Calculated properties

At the B3LYP-D4/C-PCM level, the intermediate that forms as HCl cleaves the Sn–O bond of an aqueous Sn(OH)₂F-OSn(OH)₃ cluster representing SnO₂ (3 further explicit waters, etchant at 1 mol/L, its parts already together, a path on which the metal first binds the new group; at this point: with the bond whole and a new group other than water on the metal) shows a d(Sn–O) for the bond to the leaving group of 2.139 Å, a d(Sn–Cl) of the new bond of 2.436 Å and an angle θ between the newly formed bond and the bond to the leaving group (LG) of 93 °.

According to B3LYP-D4/C-PCM, the first transition state in the aqueous cleavage of the Sn-O bond of Sn(OH)F2-OSn(OH)3 (a cluster model of SnO2) by HF2⁻ (3 further explicit waters, etchant at 1 mol/L, a path on which the metal first binds the new group; at this point: Sn-F forms and H transfer) has a d(Sn–O) for the bond to the leaving group of 2.116 Å, a modulus of the imaginary frequency ω_i of 67 cm⁻¹, an interatomic distance r(Sn-F) for the developing bond of 3.245 Å and a ∠(incoming group···central atom–leaving group) of 89 °.